{"compound": "triclinic CaGe2O5", "method": "GGA-PBE", "effective mass of electrons [m_0]": 0.34}
{"compound": "Ti2TaMo3", "space_group": "Cmmm", "method": "r²SCAN", "mean density of states in a window of roughly ±0.2 eV centred on E_F [states/eV per atom]": 1.013}
{"compound": "ordered Ga0.5Al0.5P0.5As0.5", "space_group": "Pmm2", "method": "rSCAN", "reciprocal of the direction-averaged inverse hole effective mass [m_0]": 0.253}
{"compound": "RbKCa2F6", "space_group": "Fm-3m", "system": "+3% uniaxial strain along [001], other dimensions held", "method": "HSE06@PBE", "calculated lowest direct band-gap energy E_dir [eV]": 8.405}